First-principles data

| Compound | Space group | System | Theory | Remark | Result |
|---|---|---|---|---|---|
| VAu | P21/m | - | r²SCAN | - | unit-cell parameter a 2.751 Å; b-axis length 2.767 Å; cell length c 8.158 Å; calculated density 13.28 g/cm^3; average nearest-neighbor distance ⟨dNN⟩ 2.612 Å; β (conventional cell) 93.15 deg |
| (0001) ZrZn3 surface | No. 194 | 8.6 Å thick film | HSE06 | - | density of electronic states g(E) within roughly 0.2 eV on either side of the Fermi level 0.341 states/eV per atom |
| VRuCoGa | P4mm | neutral V-on-Ru antisite, 32-atom cell | SOGGA11 | - | density of electronic states g(E) within roughly 0.4 eV on either side of the Fermi level 0.914 states/eV per atom; spin polarization P close to the Fermi level 0.24 %; total magnetization of the cell 0.251 μ_B; max. atomic spin moment ms 0.460 μ_B |
| CdInSbSe | No. 160 | - | HSE06 | - | calculated smallest valence-to-conduction band gap at the same k-point 0.405 eV; hole conductivity effective mass (directional harmonic mean) 0.105 mₑ |
| (100) LaAuGaAl2 surface | No. 44 | 8.6 Å thick film | HSE06 | doubtful: it includes the strain energy of another functional's geometry | surface energy 1.24 J/m² |
| Sr2Cu | No. 12 | - | SevenNet-l3i5 (machine-learned potential) | - | atomic volume 39.0 Å^3/atom |
| Sr2RuRhGe2 | No. 115 | neutral Sr vacancy defect, 24-atom host supercell | HISS | - | density of electronic states g(E) within roughly 0.4 eV on either side of the Fermi level 0.340 states/eV per atom |
| Sr2CeO4 (distrontium cerate) | No. 55 | (100)-oriented surface, 12.1 Å thick film | r²SCAN | - | valence band maximum below the vacuum level 5.19 eV |
| AlGa5PAs2Sb3 | No. 8 | - | MACE-MPA-0 (machine-learned potential) | - | atomic volume 26.1 Å^3/atom |
| V4InC2Sb | No. 187 | Hg at the In position, on 1 of 4 sublattice sites | LDA | doubtful: it includes the strain energy of another functional's geometry | energy of substitution 0.14 eV |
| (11-20) FrCrSe2 surface | No. 160 | 7.7 Å thick film | PBEsol | - | max. atomic spin moment ms 3.133 μ_B |
| In4N2PAs | No. 156 | - | LDA | - | density of electronic states g(E) within roughly 0.4 eV on either side of the Fermi level 0.108 states/eV per atom |
| MgCd3Zn2S6 | - | thin (10-10)-oriented layer, ~12 Å thick ({11-20} of the parent hexagonal lattice), outermost S replaced by Te | PBEsol | - | CBM depth below vacuum 3.84 eV |
| La2Au4Ag3 | - | thin (001)-oriented layer, about 7 Å thick, orientation given in the ordered crystal's axes, with copper in place of the outermost gold | PBEsol | - | WF 3.50 eV |
| BaIrRh2In4 | No. 166 | - | PET-OMat-S (machine-learned potential) | - | atomic volume 23.1 Å^3/atom |
| La4YIn5 | No. 123 | - | PBEsol | - | density of electronic states g(E) within roughly 0.2 eV on either side of the Fermi level 0.597 states/eV per atom; GH 21.04 GPa; Young's modulus (Voigt–Reuss–Hill average) 56.09 GPa; elastic constant C11 66.82 GPa; elastic constant C12 46.62 GPa; elastic constant C13 53.13 GPa |
| Ir7Co | No. 225 | Cu at the Co position, on 1 of 4 sublattice sites | PBEsol | - | energy of substitution 0.26 eV |
| Zr4CS | P2/m | - | PBEsol | - | bulk modulus B0 123 GPa |
| Zr4NiCu | No. 97 | neutral Zr antisite on the Ni site, 24-atom host supercell | r²SCAN | - | density of electronic states g(E) within roughly 0.4 eV on either side of the Fermi level 1.140 states/eV per atom |
| Mo3SiGe5 | No. 5 | - | MACE-MPA-0 (machine-learned potential) | - | enthalpy of formation -0.17 eV per atom |
| Hf2Ga2Al | P4/mbm | neutral Al vacancy, 40-atom cell | r2SCAN+D3(BJ)+SOC | - | density of electronic states g(E) within roughly 0.4 eV on either side of the Fermi level 0.398 states/eV per atom |
| CrMnIrSi | No. 216 | As at the Si position, on 1 of 8 sublattice sites | r²SCAN | - | energy of substitution 1.50 eV |
| (010) In3AlN3P surface | No. 8 | 7.1 Å thick film | HSEsol | - | calculated smallest valence-to-conduction band gap at the same k-point 1.234 eV |
| LaMnFeSi2 | No. 119 | - | PBEsol | - | enthalpy of formation -0.60 eV per atom |
| MgHgO2 | No. 166 | Ag at the Hg position, on 1 of 13 sublattice sites | HSE06 | - | calculated maximum bandgap in the neighbourhood of the Fermi energy 2.672 eV; total magnetization of the cell 1 μ_B; max. atomic spin moment ms 0.303 μ_B |
| Ba7LaBi2Se4 | No. 1 | middle dopant–dopant configuration | r2SCAN+SOC | doubtful: it includes the strain energy of another functional's geometry | defect pairing energy (negative when pairing is favourable) -0.122 eV |
| BaCaCdPAs | Cmc21 | (010) surface, 8.6 Å film | HSE12s | - | calculated smallest valence-to-conduction band gap at the same k-point 1.012 eV |
| (100) ErMn2Si2 surface | No. 139 | 3.8 Å thick film | r2SCAN+SOC | - | max. atomic spin moment ms 3.271 μ_B; maximum absolute local orbital moment 1.108 μ_B |
| (001) VW4Si10 surface | No. 69 | 11.3 Å thick film | HSE06 | - | calculated bandgap 0.00 eV |
| La2CoZnBi | P4/mmm | - | HSE06 | - | density of electronic states g(E) within roughly 0.4 eV on either side of the Fermi level 0.304 states/eV per atom |
| Hf2ZrN | Pnna | neutral Zr interstitial, 32-atom cell, from the pure elements | r²SCAN | - | defect formation energy 4.40 eV |
| (100) CaY2As2 surface | No. 127 | 11.6 Å thick film | r2SCAN+SOC | doubtful: it includes the strain energy of another functional's geometry | surface energy 1.40 J/m² |